Calculated properties

[LDA] 7-layer stack of H-MoTe2 in AbA BcB CaC AbA BcB CaC AbA stacking, stacking sequence read from the bottom up, capital letters denote anions (remark: not checked against measurements): a (fixed at the monolayer value) = 3.465 Å, change in electrostatic potential from the bottom vacuum to the top vacuum = -418.0 mV, 2D sheet polarization normal to the plane (positive toward the top) = -3.701 pC/m